Calculated properties

zinc-blende BeTe, [110]–[001] shear strain: +2.25% by r2SCAN+D3(BJ)-ATM => average high-frequency dielectric constant 6.885, direction-averaged n(0) 2.624 [lab value: unstrained BeTe (F-43m): refractive index = 2.65 (at 589 nm); unstrained BeTe (zinc blende, F-43m): electronic permittivity = 7 (298 K, infrared reflection)]
NiBaAs2 [Cmcm] by SevenNet-l3i5 (machine-learned potential) => E_form -0.7 eV atom⁻¹
CuI [C2/m] by SCAN0 => calculated bandgap 3.9 eV [lab value: CuI (F-43m): band gap = 3.0 eV]
AlLuCl6 [C2] by rVV10 (remark: without LO-TO splitting) => highest phonon wavenumber at q = 0 (without LO–TO splitting) 340 cm⁻¹